Computed values

r²SCAN+D3(BJ)-ATM run on Sc2GaAl3P6 (P31m) finished: static dielectric constant = 11.3
r²SCAN+D3(BJ) run on 2H-WS2, +2% uniaxial strain along [11-20] finished: mean transverse strain = -0.367 %